Computed values

According to PET-OMat-S (machine-learned potential), Fe6SiSnGe (P-6, hexagonal) has a bulk modulus of 125 GPa. At the HSE06 level, Zr3RuLi2 (P4/mmm) shows a bulk modulus of 87 GPa.